First-principles data

Calculations on trigonal HfRe<sub>3</sub>S<sub>6</sub>Te<sub>2</sub> [P3m1] with r²SCAN+D3(BJ) yield an energy of formation of -0.55 eV per atom. With WC, we obtain for MgCd5S4Se2 [Cm] an energy of formation of -0.76 eV per atom. With BEEF-vdW, we obtain for monoclinic TiHf<sub>2</sub>S<sub>2</sub>Se<sub>4</sub> [C2] an energy of formation of -1.34 eV per atom. With PET-OMat-S+D3(BJ) (machine-learned potential), we obtain for orthorhombic InAl<sub>5</sub>As<sub>6</sub> [C222] an energy of formation of -0.36 eV per atom.